Calculated properties

* BaScCuSe3 (barium scandium copper selenide) (P2_1/m, #11), (010) surface, t_film = 4.0 Å: DFT-HSE06 calculated minimum direct band gap 3.091 eV
* Ca2PtAu (Amm2), (010) surface, 5.8 Å film: rev-vdW-DF2 density of states N(E) averaged over approximately E_F ± 0.2 eV 0.457 states/eV per atom
* TaRh4Al5 (P4/mmm), Co substituting for Al (site 1 of 3), 1 in 20: PET-OMat-S (machine-learned potential) substitution energy E_sub 2.35 eV
* Si4C3Ge(110) surface (Pmc2_1, #26), t_film = 8.6 Å: PBEsol+D3(BJ) IP 5.26 eV
* Nb2Co3Sn intermetallic, film with its surfaces parallel to the (10-10) planes, thickness ≈ 9 Å, indices referred to the ordered cell, Ni substituted for the outermost Co: DFT-r2SCAN electron work function 4.26 eV
* HfNbTi3C5 (hafnium niobium titanium carbide) (I4mm, #107), (110) surface, t_film = 4.4 Å: DFT-r2SCAN electron work function 3.48 eV
* Cu5SnAs (copper tin arsenide) (P4/mmm, #123): DFT-PBEsol density of states N(E) averaged over approximately E_F ± 0.4 eV 0.267 states/eV per atom
* TiRh2Al intermetallic (I4/mmm, #139), V(Ti)^0, supercell size: 32 atoms: HSE12s density of states N(E) averaged over approximately E_F ± 0.4 eV 0.313 states/eV per atom
* Mg2SiO4 (Fddd, #70): AM05 (remark: doubtful: it includes the strain energy of another functional's geometry) formation enthalpy -2.70 eV atom⁻¹; vs experiment: Mg2SiO4 (forsterite, Pnma): formation enthalpy -2173 kJ/mol, or -3.2174 eV/atom (298.15 K)
* Cu2NiGeS4 (Fmm2, #42): DFT-PBEsol atomic volume 17.2 Å³/atom
* 2H-ScCuO2 (P63/mmc), V substituting for Sc, 1 in 8: r2SCAN+rVV10 (remark: doubtful: the run may have ended in a false, metastable or unconverged electronic or spin state) largest atomic spin magnetic moment 1.688 μB
* CsTe2O6 (Fd-3m, #227), Xe(i)^0, supercell size: 36 atoms: DFT-r2SCAN maximum atomic displacement in the host lattice 2.285 Å
* 3R-AgAlO2: MS2 threshold energy for strong absorption (10 per micrometer) 2.875 eV, power reflection coefficient at 589 nm 20.91 %, n at 589 nm 2.686, optical constant k at λ = 589 nm 0.000, n at 193 nm 0.864, optical constant k at λ = 193 nm 0.958
* Ba5Al5Sn intermetallic (P-6m2, #187), Ga(Al) (4-fold site), 1 out of 20: DFT-PBEsol density of states N(E) averaged over approximately E_F ± 0.4 eV 0.469 states/eV per atom
* NbMo5 (C2/m), W substituting for Nb, 1 in 6: DFT-r2SCAN (remark: doubtful) substitution energy E_sub 0.23 eV
* Fe3As (iron arsenide) (Pm-3n, #223): DFT-PBEsol density of states N(E) averaged over approximately E_F ± 0.4 eV 0.675 states/eV per atom, spin polarisation in the vicinity of the Fermi level -32.54 %, largest atomic spin magnetic moment 2.317 μB